Calculated properties

When the reaction AlBr2* + F* + SiBr4(g) → AlBr3* + SiFBr3(g) at a top Al atom (originally bonded to 2 O and 2 F) on a-Al2O3 with an areal fluorine density of 7.2×10¹⁴ cm⁻² (1.11 nm² cell) is calculated with rev-vdW-DF2//r2SCAN+rVV10 (remark: not checked against measurements; a state may be metastable; one patch of a glass that a learned potential made; the surface is metastable, as it has a lower form), the reaction energy of the ligand's uptake is 1.04 eV.

We ran ωB97M-V//r2SCAN+rVV10 on the reaction Hf* + F* + H2(g) → HfH* + HF(g) at a top Hf atom (originally bonded to 6 F) on a-HfF4 (1.39 nm² cell) (remark: not checked against measurements; one site of one small amorphous model) and found that its reaction energy of the ligand's uptake is 2.18 eV.

When the reaction ZnCl* + F* + SiCl4(g) → ZnCl2* + SiFCl3(g) at the added Zn atom (originally bonded to 5 F) on ZnF2(110) with a single extra ZnF2 formula unit (1.65 nm² cell) is calculated with RPBE//r2SCAN+rVV10 (remark: not checked against measurements), the reaction energy of the ligand's uptake is -0.68 eV.

When the reaction Zr* + F* + SiBr4(g) → ZrBr* + SiFBr3(g) at a top Zr atom (originally bonded to 6 F) on β-ZrF4 (-111) surface (1.80 nm² cell) is calculated with r2SCAN+rVV10 (remark: not checked against measurements), the reaction energy of the ligand's uptake is -0.28 eV.

We ran r2SCAN+rVV10 on the reaction ZrCl* + F* + HCl(g) → ZrCl2* + HF(g) at the added Zr atom (originally bonded to 6 F) on β-ZrF4(100) + 1 ZrF4 unit (1.54 nm² cell) (remark: not checked against measurements) and found that its reaction energy of the ligand's uptake is 0.29 eV.

When the reaction Hf(NMe2)* + F* + HNMe2(g) → Hf(NMe2)2* + HF(g) at a top Hf atom (originally bonded to already come out onto the surface, 6.3 Å from its site, and has 6 F) on F-covered monoclinic HfO2(-111), 18.3 F atoms/nm² (in a rebuilt form of the surface, 1.31 nm² cell) is calculated with RPBE//r2SCAN+rVV10 (remark: not checked against measurements; the surface has many rebuilt forms, and lower ones may exist; the surface is metastable, as it has a lower form), the reaction energy of the ligand's uptake is 1.69 eV.

When the reaction Al(acac)* + F* + Hacac(g) → Al(acac)2* + HF(g) at the added Al atom (originally bonded to 5 F) on α-AlF3(01-12) carrying one AlF3 adspecies (1.92 nm² cell) is calculated with r2SCAN+rVV10 (remark: not checked against measurements; a state may be metastable), the reaction energy of the ligand's uptake is -0.58 eV.

When the reaction HfBr3* + Cl* + HBr(g) → HfBr4* + HCl(g) at a top Hf atom (originally bonded to 4 O and 3 Cl) on chlorinated monoclinic HfO2(-111), with 9.2 Cl per nm² (1.31 nm² cell) is calculated with rev-vdW-DF2//r2SCAN+rVV10 (remark: not checked against measurements; includes the strain of a crowded layer; may include a rearrangement of the surface), the reaction energy of the ligand's uptake is -0.06 eV.

When the reaction LaH2* + F* + H2(g) → LaH3* + HF(g) at a top La atom (originally bonded to 9 F) on LaF3(0001) surface (1.33 nm² cell) is calculated with ωB97M-V//r2SCAN+rVV10 (remark: not checked against measurements), the reaction energy of the ligand's uptake is 2.34 eV.

When the reaction Ga* + F* + CH3OH(g) → Ga(OCH3)* + HF(g) at a top Ga atom (originally bonded to 3 F and 2 O) on surface-fluorinated β-Ga2O3(010), 11.6 F nm⁻² (1.37 nm² cell) is calculated with HSE06-D3(BJ)//r2SCAN+rVV10 (remark: not checked against measurements; the surface is metastable, as it has a lower form), the reaction energy of the ligand's uptake is -0.22 eV.

When the reaction Mg* + Cl* + Hhfac(g) → Mg(hfac)* + HCl(g) at a top Mg atom (originally bonded to 5 Cl) on MgCl2(10-14) surface (1.56 nm² cell) is calculated with ωB97M-V//r2SCAN+rVV10 (remark: not checked against measurements), the reaction energy of the ligand's uptake is -0.02 eV.

When the reaction Zn* + N2H4(g) → Zn(N2H4)* at a top Zn atom (originally bonded to 4 F and 1 O) on fluorinated hexagonal wurtzite (P6_3mc) ZnO(10-10) with 11.9 F/nm² (1.34 nm² cell) is calculated with HSE06-D3(BJ)//r2SCAN+rVV10 (remark: not checked against measurements; the surface is metastable, as it has a lower form), the reaction energy of the ligand's uptake is -1.30 eV.